Simulation summary

homogeneous gas-phase protolytic reaction between GeH3OH and H2O producing GeH2(OH)2 and H2 by transition-state theory with Eckart tunneling on r²SCAN-D4//ωB97X-D3(BJ) (remark: the same calculation in ωB97M-V missed its lab check on rates) → log₁₀[k_∞(100 °C)/(cm³ molec⁻¹ s⁻¹)] -33.2, log₁₀[k_∞(200 °C)/(cm³ molec⁻¹ s⁻¹)] -29.1, log₁₀[k_∞(300 °C)/(cm³ molec⁻¹ s⁻¹)] -26.4, log₁₀[k_∞(400 °C)/(cm³ molec⁻¹ s⁻¹)] -24.4
N on Si's site with added H near the interface of Si3N4 on Si(001), 2.1 Å into the Si from interface 1 by DFT (r2SCAN) (remark: one site in one model; includes a wider rearrangement of the stack; not checked against measurements) → binding energy ΔE_b at E_F − E_V(Si) = 0 (reference: H interstitial 8.5 Å into the Si, positive for a bound state) 1.82 eV, energy required to move the bound H to an interstitial site 8.5 Å into the Si when the Fermi level lies at mid-gap of Si 2.50 eV, binding energy relative to interstitial H at a depth of 8.5 Å in the Si (positive if bound) with the Fermi level at the Si conduction band minimum 2.52 eV
initially bare 4H-SiC(11-20), after adsorbing 14.9 Cl per nm², 1.07 nm² cell by rev-vdW-DF2//r²SCAN+rVV10 (remark: a rebuilt layer, which a real surface needn't reach; r2SCAN+rVV10 missed its lab check on level shifts) → ΔE_vac vs. the unmodified surface (referenced to the potential deep in the slab) 0.69 eV
amorphous InGaO_x (In/Ga = 1/5), Ga atom (neighbours O at 1.88, 1.90, 1.94, 1.95 and 1.96 Å; nearest metal Ga at 2.91 Å; 2.62 Å from the defect) at interstitial H (charge +1; as a hydroxyl; nearest metals Ga at 2.3 Å, Ga at 2.5 Å, Ga at 2.6 Å, Ga at 2.7 Å and Ga at 2.9 Å) by HSE06 on r²SCAN geometries (remark: such values missed their lab check; a learned potential made the glass) → ⁷¹Ga C_Q 21.1 MHz, electric field gradient asymmetry parameter 0.34
amorphous Ga-Zn oxide (Ga:Zn = 2:1), Ga atom (neighbours O at 1.84, 1.86 and 1.89 Å; H at 1.56 Å; nearest metal Ga at 2.78 Å; 1.56 Å from the defect) at an O vacancy holding one H (charge -1; as H on metal; the missing O was bonded to 3 Ga; nearest metals Ga at 1.2 Å, Ga at 1.8 Å, Ga at 2.8 Å, Ga at 2.9 Å and Zn at 3.5 Å) by LAK on r²SCAN geometries (remark: such values missed their lab check; a learned potential made the glass; metals trap two of the electrons) → ⁷¹Ga C_Q 24.9 MHz, electric field gradient asymmetry parameter 0.62
near-interface O vacancy in GeO2/Ge(001), 0.9 Å into the amorphous GeO2 from interface 2, at a site bonded to 2 Ge by TASK (remark: one site in one model; one charge is only metastable; the same calculation in HSE06 missed its lab check) → defect level (+2/+1) above E_V of germanium -0.25 eV, defect level (+2/0) above E_V of germanium -1.17 eV, defect level (+1/0) above E_V of germanium -2.08 eV, defect level (0/-1) above E_V of germanium 1.64 eV, defect level (0/-2) above E_V of germanium 1.11 eV
clean RuAl(110) surface, ordered monolayer of the phosphonic acid C10H6F17O3P (R-PO(OH)2 → RPO3H* + ½ H2, R = 1H,1H,2H,2H-perfluorodecyl), 2.66 molecules per nm², 1 per cell by rev-vdW-DF2 (remark: r2SCAN+rVV10's magnetism here may be an artefact) → N_gauche in the tails 0 per cell, average number of bonds between adsorbate and surface, N_b 2 per molecule, average length of the bonds between the molecule's oxygen and surface aluminum 1.91 angstrom
amorphous In-Ga-Zn oxide (In:Ga:Zn = 4:1:1), metal with a share of the trapped electrons at interstitial H (charge -1; with two electrons trapped on metals) by LAK on r²SCAN geometries (remark: such values missed their lab check; a learned potential made the glass; most sites may ionize in a larger cell; some sites include a lasting rearrangement of the glass; most sites are probably less stable than at charge +1) → average magnitude of C_Q(⁶⁷Zn) over 4 such Zn sites 30.5 MHz, lower end of the range of ⁶⁷Zn C_Q magnitudes across 4 sites occupied by zinc 16.5 MHz, highest absolute value of C_Q(⁶⁷Zn) across 4 Zn-occupied sites 48.4 MHz, ⁶⁷Zn C_Q magnitude std. dev. (1σ, 4 Zn sites) 15.6 MHz
α-cristobalite SiO2(101) with 4.9 single silanols per nm², Cl atom (in Cl3HMoO2; bonded to Mo) of the adsorbed product of the step O-MoCl4* + H2O2 → O-MoCl3(OOH)* + HCl (earlier: MoCl5 binds at O-H and loses Cl as HCl), coverage 0.61 per nm² by HSE06 ΔSCF on r²SCAN+rVV10 geometries (remark: its lab check passed, but had no case like this; the product may have lower forms) → E_B(Cl 2p3/2) (adsorbate-free surface E_vac = 0, calibrated to one experimental line) 205.01 eV
methyl-terminated OSG (SiCOH) with Me/Si ≈ 0.33 (Si30C10O55H30 cell), reaction Si-O + HBr → Si-Br + H-O of one molecule with one Si-O bond, at one 1.63 Å bond picked for a low product, with the attacked Si bonded to 3 O and 1 C, and the leaving O to 2 Si at an angle of 151° to the bond, with the molecule beside it, before it reacts by r²SCAN+rVV10 (remark: the glass is a bond-switching model) → Si–O distance (attacked atom to leaving atom) 1.66 angstrom, interatomic distance from the attacked Si center to the Br of the reacting molecule 3.74 angstrom, r(Br_mol···H_transferred) 1.44 angstrom, interatomic distance between the departing O and the migrating H 1.88 angstrom
reconstructed, initially unterminated m-HfO2(001) with 2 F substituting for each O (0.9 per nm²), recoil ejection of F from the surface, kick along the outward normal to the F atom, which has 2 F-Hf bonds to the surface and is outermost, 1.06 nm² cell at 0 K, one trajectory after a recoil of 8.717 eV by r²SCAN molecular dynamics (remark: the fragment may still share charge with the slab where its flight was stopped) → restoring force on the fluorine atom at t = 5.85 fs 3.20 eV/Å, restoring force on the fluorine atom at t = 12.29 fs 3.15 eV/Å, restoring force on the fluorine atom at t = 18.37 fs 2.58 eV/Å, restoring force on the fluorine atom at t = 26.67 fs 1.78 eV/Å, restoring force on the fluorine atom at t = 36.1 fs 1.30 eV/Å, restoring force on the fluorine atom at t = 46.57 fs 0.67 eV/Å
hydroxylated tetragonal SrTiO3(001), SrO-ended, with 3.3 OH that bridge two Sr and 3.3 lattice OH per nm², band of the bend of OH bonded to two Sr (mixed with the Ti-O stretch of OH bonded to two Sr and Ti; skeletal bend at OH bonded to two Sr and Ti; 5 modes per cell), 1.2 nm² cell by DFT (PBEsol) (remark: such values missed their lab check in r2SCAN+rVV10; the real surface's full reconstruction is left out) → ω_harm (intensity-weighted mean) 471 cm-1
amorphous InGaZnO4 of low density (5.24 g/cm³), In atom (with a share of the trapped electrons; neighbours O at 2.07, 2.13 and 2.21 Å; nearest metal In at 2.84 Å; 1.78 Å from the defect) at an O vacancy with one H 4.2 Å away (charge -1; as H on metal; the missing O was bonded to 2 In and 1 Zn; the metals nearest to the vacant site are In at 1.6 Å, In at 1.8 Å, Zn at 2.2 Å, Zn at 2.6 Å and In at 3.4 Å) by r²SCAN ΔSCF (remark: not checked against measurements; a learned potential made the glass; metals trap two of the electrons, and in HSE06 such forms are almost never as stable as charge +1; without the cell's charged background, about 0.2 eV higher per unit of positive charge) → XPS chemical shift ΔE_b of the In 3d level relative to its mean in the defect-free film -0.14 eV
amorphous CaMgSi2O6, reaction Si-O + HF → Si-F + H-O of one molecule with one Si-O bond, at one 1.65 Å bond picked as typical, with the attacked Si bonded to 4 O, and the leaving O to 2 Si at an angle of 121° to the bond by PBE0-D3(BJ) on r²SCAN+rVV10 geometries (remark: the same calculation in r2SCAN+rVV10 missed its lab check on reaction energies; a learned potential made the glass; other bonds change too; the search is unsure in glasses with a metal) → energy of the product minus that of the free molecule plus the empty glass 0.24 eV
aqueous conversion of [TiF(OH)3(H2O)2]⁻ (distorted octahedral, doublet) to [TiF(OH)3]⁻ (tetrahedral, doublet), balanced by liquid water by r²SCAN-D4/SMD//B3LYP-D4 with no outer waters (remark: not checked against measurements) → standard Gibbs free energy change at 25 °C 4.4 kJ/mol
m-O2Zr, vacancy–yttrium complex (V_O–Y_Zr), charge 0, spin 1/2, on the O site with 3 Zr at a mean 2.09 Å, about C1 symmetry, nucleus: O with 3 Zr at 2.11 to 2.30 Å and 1 Y at 2.29 Å, 4.52 Å from the atom with the most spin by hybrid DFT (HSE06) → smallest-magnitude principal value of the ¹⁷O hyperfine tensor -1.81 MHz, ¹⁷O HFC principal value A_ii (second largest in magnitude) -2.18 MHz, ¹⁷O A-tensor eigenvalue of largest magnitude -11.5 MHz, core contribution to the ¹⁷O Fermi contact term 1.86 MHz
hexagonal La2O3 [P-3m1], Fe on La's site, charge +3, spin 2, about C1 symmetry, nucleus: Fe with 4 O at 1.70 to 1.73 Å, part of the defect and with the most spin by hybrid DFT (HSE06) (remark: this charge is never the stable one; a lower, rearranged state exists) → atomic spin population (Voronoi partitioning) 2.606 electrons, site-projected net spin of s character (PAW sphere) 0.011 electrons, spin-up minus spin-down p occupation in the atom's PAW sphere 0.023 electrons, d-orbital spin population in the atom's PAW sphere 2.526 electrons
cubic Y2O3 [Ia-3], Si on Y's site, on the Y site with 6 O neighbours at a mean 2.28 Å, net spin 1 μB at charge 0 and 0 μB at charge -1, in a metastable form at charge 0 by DFT (r2SCAN) (remark: it has rearranged away from the named sites; one charge is never the lowest (negative U); this method missed its lab check) → transition level ε(0/-1) measured from the VBM 3.06 eV, transition level ε(0/-1) measured down from the CBM 1.61 eV
wurtzite AlN [P63mc], Ga on Al's site next to Zr on Al's site, charge 0, spin 1/2, about Cs symmetry, nucleus: Ga with 4 N at 1.92 to 1.96 Å, part of the defect, 3.32 Å from the atom with the most spin by PBEsol on HSE06 geometries (remark: the isotropic part lacks core polarization) → ⁶⁹Ga isotropic hyperfine coupling 138 MHz, anisotropic part (A∥ − a_iso)/2 of the ⁶⁹Ga hyperfine interaction 4.32 MHz
Br adsorbed on clean Nb(110), coverage 13.0 nm⁻², removal of one surface atom as NbBr5(g), 0.92 nm² cell by RPBE//r²SCAN+rVV10 (remark: not checked against measurements; a rebuilt layer, which a real surface needn't reach; an upper bound) → energy required for removal at the least strongly held site found, any ligands being taken from the surface -1.34 eV
Al3As4In [P-43m], tin substitutional on aluminum, an ordered alloy by DD-RSH-CAM (remark: a lower state may be missing; a charge may not be stable; this method missed its lab check) → transition level ε(+1/0) measured from the VBM 2.01 eV, transition level ε(+1/0) measured down from the CBM 0.25 eV, transition level ε(0/-1) measured from the VBM 2.11 eV, transition level ε(0/-1) measured down from the CBM 0.14 eV
bare GaN(10-10) following chlorine adsorption, 2.0 × 10¹⁴ cm⁻² Cl added, reaction 1/2 Cl2(g) → Cl(surface), 0.99 nm² cell by RPBE//r²SCAN+rVV10 (remark: not checked against measurements) → integral reaction energy at this coverage, averaged from zero coverage -1.16 eV
AlCTi2 [P6_3/mmc], bound F–vacancy pair, with the vacancy on the Ti site, by RPBE on rescaled r²SCAN geometries (remark: not checked against measurements; the lone vacancy reconstructs, with one Al atom moved from its own site to a site of Ti) → log₁₀(N_vac/N_host) for a trapped F fraction of 0.5 at T = 100 °C -24.0, log₁₀(N_vac/N_host) for a trapped F fraction of 0.5 at T = 400 °C -13.3, log₁₀(N_vac/N_host) for a trapped F fraction of 0.5 at T = 800 °C -8.4
the aqueous cleavage of the Si-N bond of Si(NH2)2(OH)-NH2 (a cluster model of silicon nitride) by water (helped by NH3), 3 further explicit waters, etchant at 1 mol/L, direct path with no adduct by r²SCAN-D4/SMD//B3LYP-D4 (remark: this method missed its lab check; the change with temperature is unreliable; ωB97M-V's Si-N barriers are far below those from measured etch rates) → lg(k/s⁻¹) per bond from Eyring theory at 80 °C and c(etchant) = 1 mol/L 4.2
As diffusion along the coincidence-site-lattice interface between Rh(111) and Al-terminated α-Al2O3(0001), matched at 3:1 surface cells, rotated by 30°, Al2O3 strained by -2.2% and -2.2% by RPBE (remark: the same calculation in r2SCAN missed its lab check; an idealized interface; the cell's two interfaces act on each other across the thin layer) → As_Rh–V_Rh pair migration barrier along [-101] 1.21 eV, As_Rh–V_Rh pair migration barrier along [1-21] 1.21 eV
HfO4Zr [Pc], vacancy–strontium complex (V_O–Sr_Hf), polar orthorhombic phase, Hf and Zr in alternate (001) planes, charge +1, spin 1/2, on the O site with 2 Hf and 1 Zr at a mean 2.11 Å, about C1 symmetry, nucleus: Zr with 7 O at 2.06 to 2.29 Å, 2.09 Å from the atom with the most spin by r²SCAN on HSE06 geometries (remark: this charge is never the stable one; the isotropic part is numerically unsure by about 3 MHz; the isotropic part lacks core polarization; in a test radical the isotropic part was over 25% off the all-electron value) → ⁹¹Zr Fermi contact term A_iso 11.5 MHz
Ge (Fd-3m) with Cd on 0.781% of the Ge sites (3.4×10²⁰ cm⁻³), periodic array of neutral dopants, at the undoped r2SCAN lattice, conduction band edge taken at L by DFT (r2SCAN) (remark: the same calculation in HSE06 missed its lab check) → relative SOC shift of the hole optical mass in the pristine crystal under equivalent rigid-band hole doping 14 %
Nb5 cluster on freestanding monolayer MoS2 with one in 16 top S atoms missing by r²SCAN+rVV10 (remark: this method missed its lab check; reactions weren't searched for, so a lower one may exist) → energy of a surface-bond-breaking form relative to the ground-state intact form -2.23 eV
clean TiN(100) surface, ordered monolayer of C6H6O (R-OH → RO* + ½ H2, R = phenyl) by optB88-vdW on rev-vdW-DF2 geometries (remark: not checked against measurements; a small difference, which magnifies errors; at one density or more, a ring has leant over, and binds through its carbons) → reaction energy ΔE_r per molecule inserted into the monolayer (from 3.20 to 3.74 molecules/nm², negative if downhill) -0.9 eV
Al substituting for Cu at the Σ5 (210)[001] symmetric tilt grain boundary in fcc Cu, one Al atom per 0.14 nm² of boundary, pulled along its normal at 0 K with the lateral lattice held, 30-site bicrystal 3.6 Å across at its narrowest with boundaries 12 Å apart, strain counted from the clean bicrystal's length by DFT (r2SCAN) → distance between the Al-Cu neighbours that the load stretches most (at 0% strain) 2.69 Å, r_void (largest void, to the closest nucleus) at 0% applied strain 2.0 angstrom
transition state for diffusion of N into the Al-terminated γ-TiAl(110) surface, indices of the four-atom cell, 1.5 N atoms/nm², between its most stable site up to 2.15 Å deep and that 2.15 to 5 Å deep by rev-vdW-DF2 → height of the nitrogen atom over the uppermost atoms of the pristine surface -4.27 angstrom, distance from the nitrogen atom to its nearest aluminum neighbor 1.83 angstrom, distance from the nitrogen atom to its nearest titanium neighbor 1.88 angstrom, Bader net atomic charge Q(N) -1.98 e
Ir(100): SiH3OC(CH3)(CHC(CH3)(O))* -> SiH2OC(CH3)(CHC(CH3)(O))* + H* by rev-vdW-DF2 (remark: this method missed its lab check; it probably has a faster way to split; the saddle is mainly another motion than the bond's breaking) → apparent activation energy relative to the gas-phase reactant -1.94 eV